At the HSE06 ΔSCF on r2SCAN+rVV10 geometries level, an N atom (bonded to 2 C and Hf; one of 2 alike) of intact adsorbed Hf(NMe2)4 on F/a-HfO2 at 6.7 F atoms nm⁻² (surface coverage 0.84 nm⁻²) (remark: its lab check passed, but had no case like this; one small patch, and a learned potential made the glass; the surface is metastable, as it has a lower form) shows an E_B(N 1s) (adsorbate-free surface E_vac = 0, calibrated to one experimental line) of 403.82 eV.

According to DFT-HSE06, W on Al's site in α-Al2O3 (space group R-3c) (net spin 2 μB at charge -1 and 1 μB at charge -2) (remark: one charge is never the lowest (negative U); a lower state was found; such energies were too low in their lab check) has a vertical excitation energy from the defect level to the CBM, initial charge state -2 of 2.64 eV and a vertical PL energy, valence band hole captured by the defect at q = -2 of 5.47 eV.